We ran rev-vdW-DF2 on dissociation of adsorbed Cu(CH$_3$C(O)CHC(CH$_2$)O) into adsorbed Cu and adsorbed CH$_3$C(O)CHC(CH$_2$)O on the Al/Cu-terminated (001) surface of η2-CuAl, indexed with b < c < a and found that its Cu-O distance in the transition state (breaking bond) is 3.33 Å, its magnitude of the transition state's imaginary frequency (rigid slab) is 40 cm-1, its net Bader charge on the adsorbate in the transition state is -2.06 e and its zero-point correction to the forward barrier is 0.00 eV.